Computed values

With DFT-HSE06, we obtain for K3SmTb2O6 (C2/m) (remark: 4f levels left out) a calculated band gap of 5.39 eV.